{"compound": "[WO2(C2HO4)2(C2H2O4)(H2O)] dissolved in water", "system": "distorted octahedral, singlet, ligand bound by 3 carboxyl O, protonated at carboxyl O ×4; ligand, in any protonation state: oxalate", "method": "ωB97M-V/SMD//B3LYP-D4 with no outer waters", "lowest Wiberg bond index (WBI) among the W–carboxyl O bonds": 0.23, "highest WBI among the bonds from W to the ligand's carboxyl O atoms": 0.56, "minimum W=O Wiberg bond order": 1.78, "highest W–oxo Wiberg bond order": 1.79, "Wiberg bond index between tungsten and the aqua ligand": 0.24}